DFT results

HfTa2NbO8 (Imm2), -3% uniaxial strain along [010], other dimensions held by MACE-MPA-0 (machine-learned potential) => total energy per atom referenced to zero strain 15.24 meV/atom, uniaxial tensile stress (negative in compression) -13.62 GPa
SnGe (P-6m2), +1% biaxial strain in the (11-20) plane by GFN1-xTB (tight binding) => volume per atom 29 Å³ per atom
Sn3ZrS8 (R-3m), +0.8% uniaxial strain along [0001] by PBE (remark: without LO-TO splitting) => highest phonon wavenumber at q = 0 (without LO–TO splitting) 314 1/cm
ZrHfSe4 (P21/m), -3% uniaxial strain along [100], other dimensions held by SevenNet-l3i5 (machine-learned potential) => total energy per atom referenced to zero strain 6.614 meV/atom, uniaxial tensile stress (negative in compression) -3.091 GPa